Computed values

Ga₂ScInO₆ (P1) by SevenNet-0 (machine-learned potential) -> Voigt–Reuss–Hill shear modulus 33.53 GPa, isotropic Young's modulus in the Voigt–Reuss–Hill (VRH) scheme 92.62 GPa, frequency of the highest optical mode at Γ in the computed cell 692.6 cm⁻¹
zircon-type CaCrO₄(110), 7.8 Å thin film by PBE (remark: doubtful) -> mean NN distance 1.776 Å, z_max − z_min of the slab's atomic positions 7.124 Å, shortest interatomic distance 1.645 Å
CaF2-type PtAl₂, neutral vacant Al site, 48-site supercell, μ_Pt at the Pt-rich limit by PBEsol (remark: doubtful: it includes the strain energy of another functional's geometry) -> E_form 1.4 eV
CsCl-type LiAg(110), 8.9 Å thin film by SevenNet-0 (machine-learned potential) -> surface energy 0.5 J m⁻²
Cd₂GeSiO₆ (R3), Si-site Bi, substituted fraction x = 1/4 by r2SCAN+D3(BJ) -> energy of substitution 6.7 eV
NbN, (101̄0)-oriented slab, thickness of about 10 Å, with substitution of the outermost Nb by Mo by HSE06 -> calculated Eg 0.0 eV
Fe(111) (Fm3̄m), 5.9 Å thin film by EAM (force field) -> surface energy 1.4 J m⁻² [observed: Fe (phase not stated): mean surface energy 2.1 J/m² (generally measured just below melting point)]
HfZrSe₄ (P3̄m1), neutral vacant Se site (next to 3 Hf), 24-atom supercell by PBE+D3(BJ) (remark: doubtful: the moment doesn't fit the electron count, so bands are partly filled on this k-mesh) -> total spin moment per cell 1.149 μB, maximum local spin moment 0.166 μB